Simulation summary

Q: What does r2SCAN+rVV10 give for O₂ adsorption on SH- and H-covered Ge(100)-2×1, one SH and one H per dimer, all SH on the same side of the row (coverage 0.78 per nm², reacted: 2 of its O on 1 Ge, inserted into a surface bond, and in the surface 1 Ge-Ge bond opened) (remark: not checked against measurements; other products may be lower)?
A: The reactive adsorption energy from the gas (negative if exothermic) is -1.42 eV.

Task: estimate the HSE06-D3//r2SCAN+rVV10 result for hexafluorobutadiene adsorbed on fluorinated bixbyite Y2O3(111), with 3.1 bridging F per nm² (coverage 0.52 per nm², reacted: split into C4F4 (on O and Y) and 2 × F (on Y), 2 C-F bonds opened) (remark: not checked against measurements; other products may be lower).
Answer: reactive adsorption energy from the gas (negative if exothermic) -3.40 eV

Task: estimate the rev-vdW-DF2//r2SCAN+rVV10 result for EtSH adsorbed on bare α-Al2O3(1-102) (coverage 0.82 per nm², reacted: split into C2H5S (on Al) and H (on O), 1 S-H bond opened) (remark: not checked against measurements; other products may be lower).
Answer: reactive adsorption energy from the gas (negative if exothermic) -1.39 eV

Task: estimate the r2SCAN+rVV10 result for CF₂ adsorbate on a GaN(10-10) slab whose top Ga each carry one F and whose top N each carry one H (coverage 1.01 per nm², reacted: CF3 (with F from the surface, on Ga)) (remark: not checked against measurements; other products may be lower).
Answer: reactive adsorption energy from the gas (negative if exothermic) -1.49 eV

Task: estimate the ωB97M-V//r2SCAN+rVV10 result for MoF₆ on wurtzite-type ZnO(10-10) bearing 3.0 singly coordinated OH, 3.0 bridging OH and 3.0 molecular H₂O per nm² (coverage 0.75 per nm², reacted: MoOF6 (with O from the surface, on Zn)) (remark: not checked against measurements; other products may be lower).
Answer: reactive adsorption energy from the gas (negative if exothermic) -2.58 eV

Task: estimate the rev-vdW-DF2 result for hexafluorobutadiene adsorbed on bare θ-TaN(0001), ending in Ta (coverage 1.12 per nm², reacted: split into C4F3 (on Ta) and 3 × F (on Ta), 3 C-F bonds opened) (remark: the same calculation in r2SCAN+rVV10 missed its lab check; the surface is metastable, as it has a lower form; other products may be lower).
Answer: reactive adsorption energy from the gas (negative if exothermic) -13.03 eV

Task: estimate the r2SCAN+rVV10 result for CO₂ adsorption on NH₂- and H-covered Si(100)-2×1, one NH₂ and one H per dimer, all NH₂ on the same side of the row (coverage 0.85 per nm², reacted: 1 of its O on 1 Si, its C on 1 Si, inserted into a surface bond, and in the surface 1 Si-Si bond opened) (remark: not checked against measurements; other products may be lower).
Answer: reactive adsorption energy from the gas (negative if exothermic) -0.74 eV

Q: What does r2SCAN+rVV10 give for HfCp(NMe2)3 adsorbed on bare β-Si3N4(0001) (coverage 0.67 per nm², reacted: split into HfC11H22N3 (on N and Si) and H (on N), 1 C-H bond opened) (remark: not checked against measurements; the surface is metastable, as it has a lower form; other products may be lower)?
A: The reactive adsorption energy from the gas (negative if exothermic) is -6.26 eV.

Q: What does r2SCAN+rVV10 give for SiH₂Cl₂ adsorbed on a bare GaSb(110) slab (coverage 0.63 per nm², reacted: split into SiH2Cl (on Sb) and Cl (on Ga), 1 Si-Cl bond opened) (remark: this method missed its lab check; other products may be lower)?
A: The reactive adsorption energy from the gas (negative if exothermic) is -0.91 eV.

Q: What does r2SCAN+rVV10 give for SiMe3F adsorbed on bare monoclinic HfO2(-111) (coverage 0.76 per nm², reacted: split into SiC3H9 (on O) and F (on Hf), 1 Si-F bond opened) (remark: not checked against measurements; other products may be lower)?
A: The reactive adsorption energy from the gas (negative if exothermic) is -2.20 eV.

Task: estimate the vdW-DF2 result for Si₂H₆ on unpassivated, bare Pd(111) (coverage 0.95 per nm², reacted: split into 2 × SiH (on Pd) and 4 × H (on Pd), 4 Si-H and 1 Si-Si bonds opened) (remark: the same calculation in r2SCAN+rVV10 missed its lab check).
Answer: reactive adsorption energy from the gas (negative if exothermic) -2.91 eV

Task: estimate the rev-vdW-DF2//r2SCAN+rVV10 result for acetic acid adsorbed on bare tetragonal SrTiO3(001), TiO2-ended (coverage 0.83 per nm², reacted: split into C2H3O2 (on Ti) and H (on O), 1 O-H bond opened) (remark: the real surface's reconstruction is left out; other products may be lower).
Answer: reactive adsorption energy from the gas (negative if exothermic) -2.08 eV

Task: estimate the rev-vdW-DF2 result for SiH3(NMe2) adsorbed on bare Nb(110) (coverage 0.81 per nm², reacted: split into SiC2H6N (on Nb) and 3 × H (on Nb), 2 Si-H and 1 C-H bonds opened) (remark: the same calculation in r2SCAN+rVV10 missed its lab check; other products may be lower).
Answer: reactive adsorption energy from the gas (negative if exothermic) -4.26 eV

Q: What does r2SCAN+rVV10 give for H₂O₂ on unpassivated, bare Ni(111) (coverage 1.20 per nm², reacted: split into 2 × OH (on Ni), 1 O-O bond opened) (remark: this method missed its lab check; other products may be lower)?
A: The reactive adsorption energy from the gas (negative if exothermic) is -4.93 eV.